Simulation summary

Task: estimate the DFT (PBEsol) result for the (10-10) surface of MoP (P63/mmc) (8.3 Å film).
Answer: work function 4.82 eV

Q: What does HSE06 hybrid DFT give for NbTiO₄ (P4̄2₁m)?
A: The largest spin moment on one atom is 0.563 μB.

Task: estimate the LAK result for a neutral P vacancy in zinc-blende BP (F-43m) (32-atom cell) (remark: doubtful).
Answer: net spin moment of the cell 1 μB

Q: What does DFT (PBEsol) give for InAlS3 (Cc)?
A: The formation energy is -0.80 eV per atom.